Simulation summary

Crystal  System  Functional  Remark  Result
In-site-doped InAs (F-43m) with 2.8×10²⁰ Ga atoms per cm³ (1.56% of that sublattice)  without spin-orbit coupling, r2SCAN+rVV10 cell size and shape kept as before doping, periodically spaced neutral dopants  TASK on r2SCAN geometries  not checked against measurements  dopant scattering potential for electrons (rms matrix element times cell volume, between states 0.45 Å⁻¹ apart and 1.25 eV from the band edge) 68 eV Å³
Cd-site-doped CdTe (F-43m) with 9.0×10²⁰ Al atoms per cm³ (6.25% of that sublattice)  without spin-orbit coupling, r2SCAN+rVV10 cell size and shape kept as before doping, periodically spaced neutral dopants  r2SCAN  not checked against measurements  dopant scattering potential for electrons (rms matrix element times cell volume, between states 0.96 Å⁻¹ apart and 1.06 eV from the band edge) 37 eV Å³